Computed values

- Ca2VO3 (Immm): vdW-DF2 largest local spin magnetic moment μ_spin 2.387 μB
- MnCoO4 (C2/m), sheet, 1 layer: r²SCAN+D3(BJ) largest local spin magnetic moment μ_spin 2.678 μB